First-principles data

At the PBEsol on r2SCAN geometries level, one impact of a neutral 50 eV Ar atom on Cl-Si(100)(2×1) with one Si-Cl bond on each dimer atom (incident at 30° from the normal, on a line that passes 1.64 Å from Cl 1.9 Å above the top and 1.67 Å from Si at the top, slab at 0 K, at the moment of the greatest force on the projectile) (remark: not checked against measurements; one trajectory, not a mean) shows a potential energy V (zero for the slab at rest with the projectile far away) of 21.52 eV.